## orthorhombic CaBi2 (Cmcm), (001) slab, d_slab = 4.5 Å
PBEsol results
WF: 3.71 eV

## SnGeSiN4, (100) film, about 14 Å thick (on the ordered crystal's own axes)
HSE06 results
E_vac − E_VBM: 4.94 eV